When PdPt2F9 in P321 is calculated with vdW-DF-cx (remark: doubtful: it relaxed to a cell whose proportions differ from the given one's by over 8%), the ΔEf is -1.2 eV/atom.